{"formula": "AuSbAs", "sg": "P213", "case": "at 4 GPa", "xc": "N12", "reflectance at 589 nm [%]": 63.39, "real part of the complex refractive index at 193 nm": 1.127, "optical constant k at λ = 193 nm": 2.089}
{"formula": "Ti2NbMn3", "sg": "P4/mmm", "xc": "SCAN", "reflectance at 589 nm [%]": 56.24, "real part of the complex refractive index at 589 nm": 5.156, "optical constant k at λ = 589 nm": 3.039, "real part of the complex refractive index at 193 nm": 0.737, "optical constant k at λ = 193 nm": 2.709}